Calculated properties

With HSE06 on r2SCAN geometries, we obtain for an O atom (bonded to 2 Ga and 1 Zn; 3.53 Å from the defect) at interstitial H (charge -1; as a hydroxyl; nearest metals Ga at 2.3 Å, Zn at 2.6 Å, Ga at 2.7 Å, Ga at 3.0 Å and In at 3.6 Å) in amorphous InGaZnO4 of low density (5.24 g/cm³) (remark: such values missed their lab check; a learned potential made the glass; metals trap two of the electrons, and in HSE06 such forms are almost never as stable as charge +1) a ¹⁷O C_Q of 5.44 MHz. Calculations on an O atom (bonded to 3 In at 2.05 to 2.12 Å) in amorphous mixed oxide of indium, gallium and zinc in the atomic proportions 4:2:3 (undefected host, quenched structure no. 6) with HSE06 on r2SCAN geometries (remark: such values missed their lab check; a learned potential made the glass) yield a ¹⁷O C_Q of 6.50 MHz. With r2SCAN meta-GGA, we obtain for an O atom (bonded to 1 In and 2 Ga; 3.37 Å from the defect) at an O vacancy holding one H (charge -1; as H on metal; the missing O was bonded to 2 In and 1 Ga; nearest metals Ga at 1.8 Å, In at 1.8 Å, In at 2.0 Å, Ga at 3.2 Å and Ga at 3.2 Å) in amorphous mixed oxide of indium, gallium and zinc in the atomic proportions 1:3:2 (remark: such values missed their lab check; a learned potential made the glass; it may ionize in a larger cell; metals trap two of the electrons, and in HSE06 such forms are almost never as stable as charge +1) a ¹⁷O C_Q of 4.41 MHz and a η (EFG) of 0.60. Calculations on an O atom (bonded to 4 In at 2.08 to 2.41 Å) in amorphous In2O3 (defect-free, quenched sample 1) with r2SCAN with semicore states (remark: such values missed their lab check; a learned potential made the glass) yield a ¹⁷O C_Q of 1.64 MHz. With r2SCAN meta-GGA, we obtain for an O atom (bonded to 3 Zn; to 1 In and 3 Zn without the defect; 3.46 Å from the defect) at interstitial H (charge +1; as a hydroxyl; nearest metals Zn at 2.3 Å, Zn at 2.4 Å, Zn at 2.4 Å, In at 2.5 Å and Zn at 2.6 Å) in amorphous In-Ga-Zn oxide (In:Ga:Zn = 1:1:4) (remark: such values missed their lab check; a learned potential made the glass; includes a lasting rearrangement of the glass) a ¹⁷O C_Q of 3.17 MHz and a η (EFG) of 0.26. Calculations on an O atom (bonded to 1 In and 3 Zn; 3.83 Å from the defect) at an O vacancy (charge +2; the missing O was bonded to 1 In and 3 Zn; nearest metals Zn at 2.0 Å, Zn at 2.3 Å, In at 2.6 Å, Zn at 2.7 Å and Zn at 3.3 Å) in amorphous In-Zn oxide (In:Zn = 1:3) with LAK on r2SCAN geometries (remark: such values missed their lab check; a learned potential made the glass) yield a ¹⁷O C_Q of -1.02 MHz. With r2SCAN with semicore states, we obtain for an O atom (bonded to 1 In, 1 Ga and 1 Zn at 1.82 to 2.16 Å) in amorphous mixed oxide of indium, gallium and zinc in the atomic proportions 1:1:2 (undefected host, quenched structure no. 1) (remark: such values missed their lab check; a learned potential made the glass; the sign means little, as η is near 1) a ¹⁷O C_Q of -4.54 MHz. Calculations on an O atom (bonded to 3 Ga at 1.86 to 1.94 Å) (the lower in coupling of 2 such) in Ga2O3 with an amorphous structure (undefected host, quenched structure no. 4) with HSE06 on r2SCAN geometries (remark: such values missed their lab check; a learned potential made the glass) yield a ¹⁷O C_Q of 6.03 MHz. Calculations on an O atom (bonded to 3 In and 1 Ga; 2.71 Å from the defect) at interstitial H (charge +1; as a hydroxyl; nearest metals In at 2.5 Å, In at 2.7 Å, In at 2.7 Å, Ga at 2.8 Å and Ga at 2.9 Å) in amorphous indium-gallium oxide (3:1 In:Ga) with HSE06 on r2SCAN geometries (remark: such values missed their lab check; a learned potential made the glass; includes a lasting rearrangement of the glass) yield a ¹⁷O C_Q of -2.56 MHz. With r2SCAN with semicore states, we obtain for an O atom (bonded to 2 In, 1 Ga and 1 Zn at 1.96 to 2.19 Å) in amorphous mixed oxide of indium, gallium and zinc in the atomic proportions 3:2:1 (undefected host, quenched structure no. 2) (remark: such values missed their lab check; a learned potential made the glass) a ¹⁷O C_Q of 1.86 MHz. Calculations on an O atom (of a hydroxyl; neighbours Zn at 2.11 Å (which has 4 O), In at 2.22 Å (4 O), In at 2.26 Å (7 O); H at 0.967 Å; 0.97 Å from the defect) at interstitial H (charge -1; as a hydroxyl; nearest metals Ga at 2.4 Å, In at 2.5 Å, In at 2.6 Å, Zn at 2.7 Å and In at 3.0 Å) in amorphous mixed oxide of indium, gallium and zinc in the atomic proportions 2:1:1 with HSE06 on r2SCAN geometries (remark: such values missed their lab check; a learned potential made the glass; it may ionize in a larger cell; metals trap two of the electrons, and in HSE06 such forms are almost never as stable as charge +1) yield a ¹⁷O C_Q of -5.60 MHz and a η (EFG) of 0.65. With r2SCAN meta-GGA, we obtain for an O atom (bonded to 1 In and 2 Ga; 3.75 Å from the defect) at interstitial H (charge -1; as H on metal; nearest metals In at 1.9 Å, In at 2.0 Å, Ga at 2.6 Å, In at 2.9 Å and Ga at 3.4 Å) in amorphous indium-gallium oxide (1:1 In:Ga) (remark: such values missed their lab check; a learned potential made the glass; usually not the lowest form at this charge; includes a lasting rearrangement of the glass) a ¹⁷O C_Q of 5.96 MHz and a η (EFG) of 0.35. With r2SCAN meta-GGA, we obtain for an O atom (bonded to 3 Ga; 3.79 Å from the defect) at interstitial H (charge +1; as a hydroxyl; nearest metals Ga at 2.4 Å, Ga at 2.5 Å, In at 2.5 Å, Ga at 2.8 Å and Ga at 2.9 Å) in amorphous In-Ga oxide (In:Ga = 1:5) (remark: such values missed their lab check; a learned potential made the glass) a ¹⁷O C_Q of 6.12 MHz and a η (EFG) of 0.06. With LAK on r2SCAN geometries, we obtain for an O atom (bonded to 3 In at 2.05 to 2.12 Å) in amorphous mixed oxide of indium, gallium and zinc in the atomic proportions 5:1:3 (undefected host, quenched structure no. 3) (remark: such values missed their lab check; a learned potential made the glass) a ¹⁷O C_Q of 4.18 MHz. Calculations on an O atom (bonded to 2 In and 1 Ga; 2.24 Å from the defect) at interstitial H (charge +1; as a hydroxyl; nearest metals In at 2.6 Å, In at 2.6 Å, In at 2.9 Å, In at 3.2 Å and Ga at 3.4 Å) in amorphous indium-gallium oxide (2:1 In:Ga) with LAK on r2SCAN geometries (remark: such values missed their lab check; a learned potential made the glass) yield a ¹⁷O C_Q of 3.95 MHz. Calculations on an O atom (bonded to 1 In and 3 Zn; 3.25 Å from the defect) at an O vacancy (charge 0; the missing O was bonded to 2 In and 2 Zn; nearest metals In at 1.4 Å, Zn at 2.2 Å, Zn at 2.6 Å, Zn at 2.6 Å and In at 2.7 Å) in amorphous mixed oxide of indium, gallium and zinc in the atomic proportions 5:1:6 with r2SCAN meta-GGA (remark: such values missed their lab check; a learned potential made the glass) yield a ¹⁷O C_Q of 3.07 MHz and a η (EFG) of 0.34. Calculations on an O atom (of a hydroxyl; neighbours Zn at 2.05 Å (which has 4 O), In at 2.39 Å (4 O), In at 2.64 Å (6 O); H at 0.977 Å; 0.98 Å from the defect) at interstitial H (charge -1; as a hydroxyl; nearest metals Zn at 2.3 Å, Zn at 2.5 Å, In at 2.6 Å, In at 2.6 Å and In at 2.9 Å) in amorphous mixed oxide of indium, gallium and zinc in the atomic proportions 3:1:2 with HSE06 on r2SCAN geometries (remark: such values missed their lab check; a learned potential made the glass; it may ionize in a larger cell; metals trap two of the electrons, and in HSE06 such forms are almost never as stable as charge +1) yield a ¹⁷O C_Q of -5.62 MHz and a η (EFG) of 0.74. Calculations on an O atom (bonded to 2 Ga and 1 Zn at 1.82 to 1.90 Å) in amorphous Ga-Zn oxide (Ga:Zn = 5:1) (defect-free, quenched sample 1) with LAK on r2SCAN geometries (remark: such values missed their lab check; a learned potential made the glass) yield a ¹⁷O C_Q of 5.62 MHz. With r2SCAN meta-GGA, we obtain for an O atom (bonded to 2 In, 1 Ga and 1 Zn at 1.84 to 2.60 Å) in amorphous mixed oxide of indium, gallium and zinc in the atomic proportions 2:2:1 (undefected host, quenched structure no. 7) (remark: such values missed their lab check; a learned potential made the glass; the sign means little, as η is near 1) a ¹⁷O C_Q of -4.26 MHz and a η (EFG) of 0.96. Calculations on an O atom (bonded to 4 In; 3.21 Å from the defect) at an O vacancy (charge +2; the missing O was bonded to 2 In, 1 Ga and 1 Zn; nearest metals Zn at 2.1 Å, In at 2.4 Å, Ga at 2.5 Å, In at 2.7 Å and Zn at 3.3 Å) in amorphous In-Ga-Zn oxide (In:Ga:Zn = 3:1:1) with HSE06 on r2SCAN geometries (remark: such values missed their lab check; a learned potential made the glass; includes a lasting rearrangement of the glass; the sign means little, as η is near 1) yield a ¹⁷O C_Q of 2.46 MHz. Calculations on an O atom (bonded to 2 In and 1 Ga; 3.99 Å from the defect) at interstitial H (charge +1; as a hydroxyl; nearest metals In at 2.6 Å, In at 2.6 Å, In at 2.7 Å, In at 3.2 Å and In at 3.5 Å) in amorphous mixed oxide of indium, gallium and zinc in the atomic proportions 4:1:1 with LAK on r2SCAN geometries (remark: such values missed their lab check; a learned potential made the glass; the structure isn't a minimum in HSE06) yield a ¹⁷O C_Q of 4.69 MHz.